In₂AsBi [I-42d] was studied in PET-OMAD-S (machine-learned potential), where its lowest optical-branch frequency at the BZ center (negative for an imaginary mode) equals 27.66 cm-1.
TaPd₅ [Cmmm] ((010) biaxial strain, ε_∥ = +2.4%, ε_⊥ = 0) was studied in PBEsol, where its lowest optical-branch frequency at the BZ center (negative for an imaginary mode) equals 88.95 cm-1.
Within PET-OMat-S (machine-learned potential), In₃BSbAs₃ [R3m] is found to have a lowest optical-branch frequency at the BZ center (negative for an imaginary mode) of 35.59 cm-1.
Within r2SCAN, Rb4TeSe [P4/mmm] is found to have a lowest optical-branch frequency at the BZ center (negative for an imaginary mode) of 48.73 cm-1.
CaCuPtSi₂ [I-4m2] ((001) biaxial strain, ε = +1.2%) was studied in r2SCAN, where its lowest optical-branch frequency at the BZ center (negative for an imaginary mode) equals 84.22 cm-1.
In₃AlSe₆ [Cm] was studied in rVV10, where its lowest optical-branch frequency at the BZ center (negative for an imaginary mode) equals -25.05 cm-1.
tetragonal LaVO₄ (4.5 GPa) was studied in PBEsol, where its lowest optical-branch frequency at the BZ center (negative for an imaginary mode) equals 31.95 cm-1, its mean electronic dielectric constant ε_∞ equals 4.337, its static refractive index n(0) averaged over directions equals 2.083 and its birefringence Δn (n_e − n_o) equals 0.218.
fluorite-type PtAl2 [Fm-3m] (+1.12% shear strain between [001] and [110]) was studied in MEAM (force field), where its lowest optical-branch frequency at the BZ center (negative for an imaginary mode) equals 336.3 cm-1.
Within r2SCAN, CaLaRu₂Sn₂ [P4mm] ((001) biaxial strain, ε = +3%) is found to have a lowest optical-branch frequency at the BZ center (negative for an imaginary mode) of 73.42 cm-1.
Within r2SCAN, BaCaZn₂Pb₂ [P-3m1] is found to have a lowest optical-branch frequency at the BZ center (negative for an imaginary mode) of 37.05 cm-1.
Within rev-vdW-DF2, CuScSe2 [P3m1] is found to have a lowest optical-branch frequency at the BZ center (negative for an imaginary mode) of 56.86 cm-1.
TiIr [Pmma] was studied in HSE06, where its lowest optical-branch frequency at the BZ center (negative for an imaginary mode) equals 85.87 cm-1.
Within optB88-vdW, HfNb₂Mo [P4/mmm] is found to have a lowest optical-branch frequency at the BZ center (negative for an imaginary mode) of 99.81 cm-1.
Within PBEsol, BaSrZnTeO₆ [Cm] is found to have a lowest optical-branch frequency at the BZ center (negative for an imaginary mode) of 26.11 cm-1, a mean electronic dielectric constant ε_∞ of 4.716 and a static refractive index n(0) averaged over directions of 2.172.
Cd2Hg2ZnTe5 [R3m] was studied in PET-OMat-S (machine-learned potential), where its lowest optical-branch frequency at the BZ center (negative for an imaginary mode) equals 19.46 cm-1.
HfMoSe₄ [C2/m] was studied in r2SCAN+rVV10, where its lowest optical-branch frequency at the BZ center (negative for an imaginary mode) equals 70.16 cm-1.